Q: What does r2SCAN give for Ag3MgF7 (C2/m)?
A: The C11 is 79.2 GPa, the C12 is 56.9 GPa, the C13 is 39.4 GPa, the C22 is 131 GPa, the C23 is 65.4 GPa and the C33 is 85.5 GPa.

Q: What does r2SCAN give for BaZn3V2O8(OH)2 (R-3m)?
A: The absolute value of eQV_zz/h at the zinc nucleus is 25.6 MHz, the Zn NQR frequency ν_NQR (highest line) is 7.60 MHz, the electric field gradient (EFG) V_zz at vanadium nuclei is -0.35 ×10²¹ V/m², the η of the EFG at V is 0.00, the absolute value of eQV_zz/h at the vanadium nucleus is 0.442 MHz and the V NQR frequency ν_NQR (highest line) is 0.095 MHz.

Task: estimate the r2SCAN result for AgGa2Sn (C2/c).
Answer: V/N 20.8 Å³/atom

Task: estimate the r2SCAN result for Ba2PdAu (P4/mmm).
Answer: unscreened Drude plasma frequency ħω_p 4.31 eV, ħω of the lowest plasmon 1.15 eV, energy width of the transparent range above the plasmon 0.00 eV, solar absorptance α_s (opaque) 52 %, VLT (10 nm film) 31 % and spectral width of the indefinite-permittivity range 0.00 eV